Computed values

gas-phase ion-pair formation e⁻ + AlCl(NEt2) → Al(NEt2)⁺ + Cl⁻ + e⁻
functional: CCSD(T)//ωB97X-D3(BJ)
remark: not checked against measurements
thermodynamic threshold energy at 0 K: 7.49 eV

EtSH adsorbed on bare α-quartz SiO2(0001), closed by siloxane bridges, non-dissociative adsorption, θ = 0.70 nm⁻²
functional: RPBE-D3//r²SCAN+rVV10
remark: not checked against measurements
adsorption energy (negative if bound): -0.33 eV

EtOH adsorbed on bare Cu2O(111), coverage 0.81 per nm², intact
functional: rev-vdW-DF2//r²SCAN+rVV10
adsorption energy (negative if bound): -1.15 eV

bare (100)-oriented silicon surface with asymmetric dimers in a primitive (2×2) pattern, N atom (in C3H10NSi; bonded to H and Si, and to Si of the surface) of reacted SiMe3(NHSiMe3) (split into C3H9Si (on Si) and C3H10NSi (on Si)), adsorption density 0.85 nm⁻²
functional: r²SCAN+rVV10
remark: other products may be lower
d(N–H): 1.02 Å
d(N–Si): 1.75 Å
adsorbate–substrate bond distance d(N–Si): 1.73 Å
vertical distance above the highest heavy atom of the adsorbate-free surface: 1.3 Å